Simulation summary

Q: What does HSE06 on r2SCAN geometries give for bulk InSb (F-43m) in which 6.25% of the antimony sites are occupied by tellurium (impurity density 9.0×10²⁰ cm⁻³) (neutral dopants in a periodic supercell, lattice constants fixed at the undoped r2SCAN+rVV10 values, without SOC) (remark: this method missed its lab check)?
A: The calculated shift in bandgap energy from the undoped to the doped crystal (host-like band edges) is -0.035 eV.

Task: estimate the HSE06 on r2SCAN geometries result for heavily magnesium-doped 4H-SiC (P6_3mc) with 1.56% carbon-site substitution (7.6×10²⁰ cm⁻³) (neutral charge state, periodic dopant images, hexagonal site coordinated by 4 Si, cell held at the pristine r2SCAN lattice, point symmetry m (Cs), SOC neglected) (remark: not checked against measurements; another form is close in energy, and other methods may prefer it; other states lie between the host-like edges).
Answer: calculated shift in bandgap energy from the undoped to the doped crystal (host-like band edges) 0.186 eV and calculated doped-supercell band gap (filled to empty bands, sampled k-points) 0.930 eV

Task: estimate the HSE06 on r2SCAN+rVV10 geometries result for γ-InSe (R3m) with 3.12 % of the Se atoms substituted by Cl, i.e. 5.3×10²⁰ Cl per cm³ (layered bulk, ordered neutral dopant array, site with 3 nearest In in its layer's upper half along z, undoped-host r2SCAN+rVV10 cell, no SOC) (remark: this method missed its lab check).
Answer: calculated shift in bandgap energy from the undoped to the doped crystal (host-like band edges) -0.046 eV

Q: What does HSE06 on r2SCAN geometries give for BP (F-43m) with C on 3.12% of the B sites (1.3×10²¹ cm⁻³) (periodic array of neutral dopants, at the undoped r2SCAN lattice, no spin-orbit coupling) (remark: this method missed its lab check)?
A: The calculated shift in bandgap energy from the undoped to the doped crystal (host-like band edges) is -0.068 eV.

Task: estimate the LAK on r2SCAN geometries result for Bi-doped Si₃Ge (P-4m2, 1.04% of Si sites substituted, 3.8×10²⁰ cm⁻³) (chemically ordered alloy, supercell of neutral dopants, mm2 dopant site with 2 Si and 2 Ge nearest neighbors, lattice constants from undoped r2SCAN, SOC not included) (remark: the same calculation in HSE06 missed its lab check; another form is close in energy, and other methods may prefer it).
Answer: calculated shift in bandgap energy from the undoped to the doped crystal (host-like band edges) -0.015 eV

Task: estimate the TASK on r2SCAN geometries result for cubic SrTiO3 (Pm-3m) with Sb on 3.7% of the Ti sites (6.2×10²⁰ cm⁻³) (periodic array of neutral dopants, at the undoped r2SCAN lattice, no spin-orbit coupling) (remark: the same calculation in HSE06 missed its lab check; forms that distort the whole host were lower).
Answer: calculated shift in bandgap energy from the undoped to the doped crystal (host-like band edges) 0.117 eV

Q: What does LAK on r2SCAN geometries give for C-doped Si₃Ge (P-4m2, 1.56% of Ge sites substituted, 1.9×10²⁰ cm⁻³) (periodically doped ordered alloy, neutral impurities, r2SCAN cell parameters from before doping, excluding SOC) (remark: the same calculation in HSE06 missed its lab check)?
A: The calculated shift in bandgap energy from the undoped to the doped crystal (host-like band edges) is 0.003 eV.

Task: estimate the TASK on r2SCAN geometries result for BP (space group F-43m) doped with Be to 2.7×10²¹ cm⁻³ (6.25% substitution of B) (periodic neutral impurities, r2SCAN lattice of the undoped host, spin-orbit coupling neglected) (remark: the same calculation in HSE06 missed its lab check).
Answer: calculated shift in bandgap energy from the undoped to the doped crystal (host-like band edges) -0.091 eV